Computed values

Q: What does revTPSS give for Sn substituting for Si in alpha-quartz SiO2 (space group P3221) (1 in 9)?
A: The calculated width of the largest electronic gap close to EF is 4.451 eV and the calculated gap between the highest occupied and lowest unoccupied levels is 4.451 eV.
Experimentally, undoped SiO2 (quartz, P3121) has a band gap of 9.0 eV (approximate).